First-principles data

With rev-vdW-DF2, we obtain for the band of the Si-P stretch of PH2 bonded to Si (mixed with the motion of the slab's own bonds; one mode per cell) at the reacting site after the step PH3(g) → PH2* + H* (at the two atoms of one dimer (bare Si and bare Ge)) on clean Si(001)-2×1 (2.4 nm² cell) (remark: not checked against measurements; the product may have lower forms) a per-cell infrared absorption intensity for light polarized normal to the surface of 2.3 km/mol.
With DFT-PBEsol, we obtain for the band of the Si-O stretch of OH bonded to Si (mixed with the bend of OH bonded to Si; the higher in wavenumber of 2 such; one mode per cell) at the reacting site after the step O-H* + SiMe3Cl → O-SiMe3* + HCl on amorphous SiO2 with 4.1 OH/nm² (1.5 nm² cell) (remark: not checked against measurements; one small patch, and a learned potential made the glass; the product may have lower forms; rough, from few k-points) an absolute IR intensity A per cell (E ∥ surface, both directions summed) of 58 km/mol.
Calculations on the band of the O-H stretch of hydrogen-bonded OH bonded to two Hf (the higher in wavenumber of 2 such; one mode per cell) on amorphous HfO2 with 6.7 OH/nm² (1.2 nm² cell) with rev-vdW-DF2 (remark: not checked against measurements; one small patch, and a learned potential made the glass) yield a per-cell infrared absorption intensity for light polarized normal to the surface of 9.4 km/mol.
Calculations on the band of the bend of GeH bonded to Ge and two Si (4 modes per cell) on Si0.5Ge0.5(100), with OH on each dimer's Si and H on its Ge, on alternate sides of the row (1.2 nm² cell) with DFT-PBEsol (remark: not checked against measurements; one random arrangement of the alloy) yield a per-cell infrared absorption intensity for light polarized normal to the surface of 3.0 km/mol.
Calculations on the band of the antisymmetric Hf-N stretch of N bonded to two C and Hf (mixed with the rock of CH3 bonded to N; skeletal bend at N bonded to two C and Hf; one mode per cell) at the reacting site after the step O-H* + Hf(NEtMe)4 → O-Hf(NEtMe)3* + HNEtMe on Ge(100)-(2×1), with one OH and one H on each dimer, and every OH on the same side of the row (1.3 nm² cell) with rev-vdW-DF2 (remark: not checked against measurements; the product may have lower forms) yield a per-cell infrared absorption intensity for light polarized normal to the surface of 0.2 km/mol.
Calculations on the band of the N-H stretch of hydrogen-bonded NH bonded to three Al (one mode per cell) at the reacting site after the step N-H* + HfCl4 → N-HfCl3* + HCl on AlN(10-10) with 1 ML NH2 atop surface Al and 1 ML H atop surface N (one per site) (0.9 nm² cell) with HSE06-D3(BJ) (remark: not checked against measurements; the product may have lower forms) yield a per-cell infrared absorption intensity for light polarized normal to the surface of 34 km/mol.
Calculations on the band of the rock of CH2 bonded to C and N (mixed with the rock of CH3 bonded to C; rock of NH2 bonded to Si; the lower in wavenumber of 2 such; one mode per cell) at the reacting site after the step N-H* + Hf(NEtMe)4 → N-Hf(NEtMe)3* + HNEtMe on β-Si3N4(0001) with NH2 and NH coverages of 6.0 and 6.0 nm⁻² (1.5 nm² cell) with rev-vdW-DF2 (remark: not checked against measurements; the product may have lower forms) yield a per-cell infrared absorption intensity for light polarized normal to the surface of 0.9 km/mol.
With r²SCAN+rVV10, we obtain for the band of the bend of CH bonded to two C (mixed with the C-C stretch of CH bonded to two C; bend of OH bonded to two Al and Hf; the 2nd highest in wavenumber of 7 such; one mode per cell) at the reacting site after the step O-H* + Hf(MeCp)2Me(OMe) → O-Hf(MeCp)2(OMe)* + CH4 on hydroxylated alpha-Al2O3 (0001) carrying 15.3 × 10¹⁴ bridging OH/cm² (1.4 nm² cell) (remark: not checked against measurements; the product may have lower forms) a per-cell infrared absorption intensity for light polarized normal to the surface of 10 km/mol.